At the r2SCAN+rVV10 level, a tin substitutional on gallium in AlGaNiO₄ [Imma] (on 1 of 4 sublattice sites) (remark: not the ground state; doubtful: the moment doesn't fit the electron count, so bands are partly filled on this k-mesh) shows a total magnetic moment per cell of 7.458 Bohr magnetons and a largest single-site spin moment (m_max) of 1.651 Bohr magnetons.
At the LDA level, Sn₂Ba₃O₇ [Cmmm] shows a calculated width of the largest electronic gap close to E_F of 1.794 eV and a calculated ε(lowest unoccupied) − ε(highest occupied) of 1.794 eV.
According to PBEsol+DMFT, neutral antisite tantalum on the lithium sublattice in AlCoTaLi [F4̄3m] (32 atoms per supercell) has a largest long-lived d-shell local moment in the paramagnetic state of 0.100 Bohr magnetons and a largest instantaneous d-electron local moment of 1.328 Bohr magnetons.
At the HSE06 level, Ba substituting for K in KCa2O6I [R3] (1 in 4) shows a calculated width of the largest electronic gap close to E_F of 4.078 eV and a calculated ε(lowest unoccupied) − ε(highest occupied) of 0.000 eV.